DFT results

B1 lead selenide, As_Pb defect by r2SCAN+rVV10 => QTAIM charge of the As atom with the defect in the +1 charge state 0.62 e